First-principles data

According to HSE06 on r2SCAN geometries, a Zn atom (bonded to 4 O; 2.46 Å from the defect) at interstitial H (charge -1; as a hydroxyl; nearest metals Zn at 2.4 Å, Zn at 2.4 Å, Zn at 2.5 Å, Zn at 2.5 Å and Ga at 2.6 Å) in low-density a-InGaZnO4 (ρ = 4.75 g/cm³) (remark: such values missed their lab check; a learned potential made the glass; it may ionize in a larger cell; metals trap two of the electrons, and in HSE06 such forms are almost never as stable as charge +1) has a ⁶⁷Zn NQCC (C_Q) of -25.9 MHz.